Simulation summary

orthorhombic ordered Hg$_{0.8}$Cd$_{0.2}$Se$_{0.8}$Te$_{0.2}$ (Imm2, #44) by MACE-MPA-0 (machine-learned potential) → lowest ω$_{opt}$(Γ) (< 0 if imaginary) 19.69 cm-1
tetragonal MoTa$_5$ (P4/mmm, #123) by MS-PBEl → V/N 17.3 Å^3/atom